Within r2SCAN, orthorhombic CoRu (Pmma) is found to have a magnetic moment of 0.00 μB/atom.
Within r2SCAN, CdMoTeO6 (P-421m) is found to have a magnetic moment of 0.00 μB/atom.